Simulation summary

Crystal	System	Theory	Remark	Core-level C 1s binding-energy shift (relative to C bonded to O and 3 C in gaseous Hf(OtBu)4, after adding the adsorbate-free surface's work function) [eV]
bare (110)-oriented molybdenum surface	C atom (bonded to O and 3 C; C-O 1.42 Å, C-C 1.53 Å) of intact adsorbed Hf(OtBu)4, surface coverage 0.65 nm⁻²	PBEsol ΔSCF on r²SCAN+rVV10 geometries	not checked against measurements; the hole is probably overscreened in this small cell; a charge-transfer final state, so the main line may lie higher	-0.19